First-principles data

Calculations on the reaction [C2H3O2]* + Hf(MeCp)2Me2 → Me* + [C2H3O2]Hf(MeCp)2Me* (Hf(MeCp)2Me2 = dimethylbis(methylcyclopentadienyl)hafnium) at a full inhibitor layer of acetic acid (bound by AcOH → C2H3O2* + ½ H2; 7.4 per nm²), less one molecule per cell, on bare W(110) slab (slab cell with a surface area of 1.48 nm²) with r2SCAN+rVV10 (remark: not checked against measurements; from a constrained structure, not a true saddle) yield a transition-state energy relative to the separated reactants of 3.78 eV.
With rev-vdW-DF2//r2SCAN+rVV10, we obtain for the reaction RuO4 → RuO4* (between the inhibitors) at a full inhibitor layer of butanoic acid (bound by nPrCOOH → C4H7O2* + ½ H2; 6.3 per nm²) on bare Ru(0001) slab (slab cell with a surface area of 1.57 nm²) (remark: not checked against measurements; the inhibitors move aside, over an unknown barrier; the top may be a constrained point on the way into the layer) a transition-state energy relative to the separated reactants of 1.91 eV.
Calculations on the reaction O-H* + Hf(NMe2)4 → O-Hf(NMe2)3* + HNMe2 (Hf(NMe2)4 = tetrakis(dimethylamido)hafnium) at a full inhibitor layer of 3-hexyne (bound by hexyne + H* → C6H11*; 3.1 per nm²), less one molecule per cell, on O-terminated TiN(111) with 1 ML O on the sites of the next N layer and H on 1/3 of the O atoms (slab cell with a surface area of 1.62 nm²) with optB88-vdW//r2SCAN+rVV10 (remark: not checked against measurements; from a constrained structure, not a true saddle) yield a transition-state energy relative to the separated reactants of 0.78 eV and an activation barrier from the adsorbed state of 1.61 eV.
With rev-vdW-DF2//r2SCAN+rVV10, we obtain for the reaction [C2H3O2]* + Ru(acac)2(CO)2 → [C2H3O2]Ru(acac)2(CO)* + CO (Ru(acac)2(CO)2 = bis(acetylacetonato)dicarbonylruthenium) at a full inhibitor layer of acetic acid (bound by AcOH + OH* → C2H3O2* + H2O; 0.7 per nm²) on model SiOCH: methylated a-SiO2, 2.8 Si-CH3 nm⁻², 1.4 OH nm⁻² (slab cell with a surface area of 1.45 nm²) (remark: not checked against measurements; one patch of a glass that a learned potential made; the slab may have a lower form) a transition-state energy relative to the separated reactants of 2.05 eV, a reaction energy from the separated reactants to the adsorbed products of 0.91 eV and an E(separated products) − E(separated reactants) of 1.10 eV.
With optB88-vdW//r2SCAN+rVV10, we obtain for the reaction O-H* + MoCl5 → O-MoCl4* + HCl at a full inhibitor layer of acetylacetone (enol) (bound by Hacac + OH* → C5H7O2* + H2O; 3.3 per nm²) on a-HfO2 slab with 6.7 surface OH per nm² (slab cell with a surface area of 1.19 nm²) (remark: not checked against measurements; from a constrained structure, not a true saddle; one patch of a glass that a learned potential made) a transition-state energy relative to the separated reactants of 0.07 eV and a shift of the transition-state energy by the inhibitor, inhibited less uninhibited surface, each at its best site of 1.95 eV.
With rev-vdW-DF2//r2SCAN+rVV10, we obtain for the reaction Ru(chd)(CO)3 → Ru(CO)3* + chd* (Ru(chd)(CO)3 = tricarbonyl(1,3-cyclohexadiene)ruthenium) at a full inhibitor layer of aniline (bound by aniline → C6H6N* + ½ H2; 5.4 per nm²) on bare Cu(111) slab (slab cell with a surface area of 1.48 nm²) (remark: not checked against measurements; a surface atom is drawn up, over an unknown barrier; from a constrained structure, not a true saddle) a transition-state energy relative to the separated reactants of 2.86 eV, an activation barrier from the adsorbed state of 3.26 eV and a shift of the transition-state energy by the inhibitor, inhibited less uninhibited surface, each at its best site of 3.38 eV.